Calculated properties

1. C₄H₆O₂ (space group #14): rMS-RPBEl hole effective mass m_h* harmonically averaged over directions 5.734 m_e
2. monoclinic Br₄C, at 8 GPa: PET-OMAD-S+D3(BJ) (machine-learned potential) lowest optical phonon frequency at Γ (imaginary shown as negative) 20.01 cm-1
3. AlCsHg₂Te₄ (space group #23): HSE06 hybrid DFT calculated E_g (direct) 2.160 eV
4. Pd₂Pt₆Si (space group #71), -1% uniaxial strain along [010]: DFT (PBEsol) mean atomic volume 15 Å^3/atom
5. N₄Sc₃Zr₂ (space group #166): PET-OMAD-S (machine-learned potential) (remark: without LO-TO splitting) maximum zone-center phonon frequency (no LO-TO splitting) 589 cm-1
6. Ga₂PdPtTi₂ (space group #187): SevenNet-l3i5 (machine-learned potential) formation enthalpy -0.7 eV/atom
7. ordered ZnSe₀.₂Te₀.₈ (space group #8), +3% uniaxial strain along [001], other dimensions held: mBJ hole effective mass m_h* harmonically averaged over directions 0.343 m_e
8. PdSb₃Ta₂ (space group #115): HSE06 hybrid DFT formation enthalpy -0.2 eV/atom